Computed values

InGaAl2Sb4 (space group P3m1) (-2% biaxial strain in the (0001) plane) was studied in HSE06, where its theoretical smallest direct gap equals 0.696 eV.